underdense amorphous InGaZnO4 of density 5.53 g/cm³, O atom (bonded to 2 In and 1 Zn; 3.60 Å from the defect) at an O vacancy holding two H (charge 0; as two H on metals; the missing O was bonded to 2 In and 1 Zn; nearest metals In at 2.0 Å, Zn at 2.1 Å, In at 2.1 Å, Zn at 3.6 Å and Zn at 3.6 Å) | HSE06 on r2SCAN geometries (remark: such values missed their lab check; a learned potential made the glass) | quadrupole coupling C_Q of ¹⁷O: 5.48 MHz